First-principles data

NiP (space group Pbca) by r2SCAN + spin-orbit coupling (remark: The undoped crystal's own electrons and holes change the coefficient by 10 μV/K or more up to 10²¹ per cm³ at 300 K, up to 10²¹ at 600 K and up to 10²¹ at 900 K, and the second set's often at heavier doping and lower temperature too. Those values, of which some even have their sign reversed, hang on the overlap, and on giving electrons and holes the same relaxation time. r2SCAN can close a real gap. HSE06 gives these bands no gap) -> ratio of electrical conductivity to relaxation time at room temperature without doping 130 ×10¹⁸ per Ω m s, ratio of electrical conductivity to relaxation time at 600 K without doping 140 ×10¹⁸ per Ω m s, ratio of electrical conductivity to relaxation time at 900 K without doping 140 ×10¹⁸ per Ω m s
LaCoAl4 (space group Pmma) by r²SCAN -> ω_max 454 cm^-1, phonon band center 229 cm^-1, Debye temperature from the first moment of the phonon density of states 439 K, largest phonon band gap 75 cm^-1, ZPVE 42.5 meV/atom, mass-specific isochoric heat capacity at 298 K 0.437 J g⁻¹ K⁻¹